{"formula": "(101) face of alpha-cristobalite SiO₂ carrying 4.9 hydroxyls per square nanometre as single silanols", "case": "C atom (in C4H10AlO; bonded to 3 H and C; one of 2 alike) of the adsorbed product of the step O-H* + AlMe2(OiPr) → O-AlMe(OiPr)* + CH4, coverage 0.61 × 10¹⁴ cm⁻²", "xc": "PBEsol ΔSCF on r2SCAN+rVV10 geometries", "remark": "not checked against measurements; the product may have lower forms", "core-level C 1s binding-energy shift (relative to C bonded to 3 H and C in gaseous AlMe2(OiPr)) [eV]": -0.47}
{"formula": "Al₂O₃(0001) (α phase, clean surface)", "case": "C atom (bonded to 3 H and C; C-C 1.47 Å) of intact adsorbed acetylacetone (enol), coverage 0.73 × 10¹⁴ cm⁻²", "xc": "HSE06 ΔSCF on r2SCAN+rVV10 geometries", "remark": "not checked against measurements; at best metastable, as a reacted form is lower", "core-level C 1s binding-energy shift (relative to C bonded to 3 H and C in gaseous Hacac, 1.49 Å from its heavy neighbour) [eV]": -0.09}
{"formula": "bare (111)-oriented copper surface", "case": "C atom (in C2H5; bonded to 3 H and C) of reacted ZnEt2 (split into C2H5Zn (on Cu) and C2H5 (on Cu)), coverage 0.67 × 10¹⁴ cm⁻²", "xc": "RPBE ΔSCF on r2SCAN+rVV10 geometries", "remark": "not checked against measurements; other products may be lower", "core-level C 1s binding-energy shift (relative to C bonded to 3 H and C in gaseous ZnEt2, after adding the adsorbate-free surface's work function) [eV]": -1.33}
{"formula": "bare (0001)-oriented ruthenium surface", "case": "C atom (bonded to 3 H and C) of intact adsorbed EtOH, coverage 0.99 × 10¹⁴ cm⁻²", "xc": "r2SCAN ΔSCF on r2SCAN+rVV10 geometries", "remark": "not checked against measurements", "core-level C 1s binding-energy shift (relative to C bonded to 3 H and C in gaseous EtOH, after adding the adsorbate-free surface's work function) [eV]": -1.02, "initial-state part of the C 1s shift (relative to C bonded to 3 H and C in gaseous EtOH, after adding the adsorbate-free surface's work function) [eV]": 1.41, "final-state (screening) part of the C 1s shift (relative to C bonded to 3 H and C in gaseous EtOH, after adding the adsorbate-free surface's work function) [eV]": -2.43}
{"formula": "beta-Si₃N₄", "case": "C-Al pair (C_N–Al_Si), charge 0, on the N site with 3 Si at 1.73 Å, atom: C with 1 N at 1.72 Å, 2 Si at 1.86 Å and 1 Al at 1.98 Å, part of the defect", "xc": "HSE06 ΔSCF on r2SCAN geometries", "remark": "such values missed their lab check", "core-level C 1s binding-energy shift (relative to C on Si's site at charge 0) [eV]": -5.73}
{"formula": "bare Mo(110)", "case": "C atom (in C5H15N2Si; bonded to 3 H and N; C-N 1.47 Å; one of 2 alike) of reacted SiMe2(NMe2)2 (split into C5H15N2Si (on Mo) and CH3 (on Mo)), coverage 0.89 per nm²", "xc": "r2SCAN ΔSCF on r2SCAN+rVV10 geometries", "remark": "not checked against measurements; other products may be lower", "core-level C 1s binding-energy shift (relative to C bonded to 3 H and N in gaseous SiMe2(NMe2)2, after adding the adsorbate-free surface's work function) [eV]": -0.68, "initial-state part of the C 1s shift (relative to C bonded to 3 H and N in gaseous SiMe2(NMe2)2, after adding the adsorbate-free surface's work function) [eV]": 1.74, "final-state (screening) part of the C 1s shift (relative to C bonded to 3 H and N in gaseous SiMe2(NMe2)2, after adding the adsorbate-free surface's work function) [eV]": -2.42}
{"formula": "amorphous InGaZnO₄ surface at a coverage of 6.9 OH per nm²", "case": "C atom (in C11H24N3Zr; bonded to H, 2 C and Zr; one of 5 alike) of reacted ZrCp(NMe2)3 (turned into C11H24N3Zr (with H from the slab, on Ga and O)), coverage 0.86 × 10¹⁴ cm⁻²", "xc": "r2SCAN ΔSCF on r2SCAN+rVV10 geometries", "remark": "not checked against measurements; one small patch, and a learned potential made the glass; the surface is metastable, as it has a lower form; other products may be lower", "core-level C 1s binding-energy shift (relative to C bonded to H, 2 C and Zr in gaseous ZrCp(NMe2)3) [eV]": -0.01, "initial-state part of the C 1s shift (relative to C bonded to H, 2 C and Zr in gaseous ZrCp(NMe2)3) [eV]": 0.88, "final-state (screening) part of the C 1s shift (relative to C bonded to H, 2 C and Zr in gaseous ZrCp(NMe2)3) [eV]": -0.89}
{"formula": "clean TiN(100)", "case": "C atom (bonded to 3 H and N; one of 3 alike) of intact adsorbed NMe3, coverage 0.86 × 10¹⁴ cm⁻²", "xc": "r2SCAN ΔSCF on r2SCAN+rVV10 geometries", "remark": "not checked against measurements; the hole is probably overscreened in this small cell", "core-level C 1s binding-energy shift (relative to C bonded to 3 H and N in gaseous NMe3, after adding the adsorbate-free surface's work function) [eV]": -1.46, "final-state (screening) part of the C 1s shift (relative to C bonded to 3 H and N in gaseous NMe3, after adding the adsorbate-free surface's work function) [eV]": -2.27}
{"formula": "bare Ge(100), with buckled dimers (p(2×2))", "case": "C atom (bonded to 3 H and N; one of 2 alike) of intact adsorbed SiMe3(NMe2), coverage 0.78 per nm²", "xc": "HSE06 ΔSCF on r2SCAN+rVV10 geometries", "remark": "not checked against measurements", "core-level C 1s binding-energy shift (relative to C bonded to 3 H and N in gaseous SiMe3(NMe2)) [eV]": -0.50}
{"formula": "bare (110)-oriented tungsten surface", "case": "C atom (bonded to H and 2 C, and to 2 W of the surface; C-C 1.49 to 1.50 Å, C-surface W 2.23 to 2.48 Å; one of 2 alike) of intact adsorbed RuCp2, coverage 0.88 × 10¹⁴ cm⁻²", "xc": "RPBE ΔSCF on r2SCAN+rVV10 geometries", "remark": "not checked against measurements; partly dissociated, with a bond stretched by over 18%", "core-level C 1s binding-energy shift (relative to C bonded to H, 2 C and Ru in gaseous RuCp2, after adding the adsorbate-free surface's work function) [eV]": -1.02}
{"formula": "hydroxylated monoclinic HfO2(-111), with 2.3 terminal OH and 2.3 bridging OH per nm²", "case": "C atom (in C8H13HfO; bonded to 3 C and Hf) of the adsorbed product of the step O-H* + Hf(MeCp)2Me(OMe) → O-Hf(MeCp)Me(OMe)* + MeCpH, coverage 0.76 per nm²", "xc": "HSE06 ΔSCF on r2SCAN+rVV10 geometries", "remark": "not checked against measurements; the product may have lower forms", "core-level C 1s binding-energy shift (relative to C bonded to 3 C and Hf in gaseous Hf(MeCp)2Me(OMe)) [eV]": -0.15}
{"formula": "Si", "case": "C-Sb pair (Cᵢ–Sb_Si), charge +1, atom: C with 3 Si at 1.73 to 1.81 Å, part of the defect", "xc": "PBEsol ΔSCF on r2SCAN geometries", "remark": "such values missed their lab check; one k-point can split like atoms by about 0.3 eV", "core-level C 1s binding-energy shift (relative to C on Si's site at charge 0) [eV]": -2.01}
{"formula": "hydroxylated monoclinic ZrO₂ (1̄11) facet with 4.5 μ-OH groups per nm²", "case": "C atom (bonded to 3 H and C) of intact adsorbed EtOH, coverage 0.75 × 10¹⁴ cm⁻²", "xc": "r2SCAN ΔSCF on r2SCAN+rVV10 geometries", "remark": "not checked against measurements; a bond of the surface opens", "core-level C 1s binding-energy shift (relative to C bonded to 3 H and C in gaseous EtOH) [eV]": -0.64, "initial-state part of the C 1s shift (relative to C bonded to 3 H and C in gaseous EtOH) [eV]": 0.47, "final-state (screening) part of the C 1s shift (relative to C bonded to 3 H and C in gaseous EtOH) [eV]": -1.11}
{"formula": "clean RuAl(110)", "case": "C atom (in C2H5; bonded to 2 H and C, and to 2 Ru of the surface) of reacted ZnEt2 (split into C2H5Zn (on Ru) and C2H5 (on Ru)), coverage 1.00 × 10¹⁴ cm⁻²", "xc": "PBEsol ΔSCF on r2SCAN+rVV10 geometries", "remark": "not checked against measurements; other products may be lower", "core-level C 1s binding-energy shift (relative to C bonded to 2 H, C and Zn in gaseous ZnEt2, after adding the adsorbate-free surface's work function) [eV]": -0.01}
{"formula": "bare Ir(111)", "case": "C atom (in C2H6Ga; bonded to 3 H and Ga; one of 2 alike) of the adsorbed product of the step GaMe3 → GaMe2* + Me*, coverage 0.98 per nm²", "xc": "RPBE ΔSCF on r2SCAN+rVV10 geometries", "remark": "not checked against measurements; the product may have lower forms", "core-level C 1s binding-energy shift (relative to C bonded to 3 H and Ga in gaseous GaMe3, after adding the adsorbate-free surface's work function) [eV]": -1.44}
{"formula": "clean AlN(101̄0)", "case": "C atom (in CH3O; bonded to 3 H and O) of reacted MeOH (split into CH3O (on Al) and H (on N)), coverage 1.08 × 10¹⁴ cm⁻²", "xc": "HSE06 ΔSCF on r2SCAN+rVV10 geometries", "remark": "not checked against measurements; other products may be lower", "core-level C 1s binding-energy shift (relative to C bonded to 3 H and O in gaseous MeOH) [eV]": -2.12}
{"formula": "bare Co(0001)", "case": "C atom (in C8H10O2Ru; bonded to 3 C and Ru; one of 2 alike) of the adsorbed product of the step Ru(dmbd)(CO)3 → Ru(dmbd)(CO)2* + CO* (dmbd = 2,3-dimethylbutadiene), coverage 1.19 per nm²", "xc": "r2SCAN ΔSCF on r2SCAN+rVV10 geometries", "remark": "not checked against measurements; the product may have lower forms; a charge-transfer final state, so the main line may lie higher", "core-level C 1s binding-energy shift (relative to C bonded to 3 C and Ru in gaseous Ru(dmbd)(CO)3, after adding the adsorbate-free surface's work function) [eV]": -1.41, "final-state (screening) part of the C 1s shift (relative to C bonded to 3 C and Ru in gaseous Ru(dmbd)(CO)3, after adding the adsorbate-free surface's work function) [eV]": -1.97}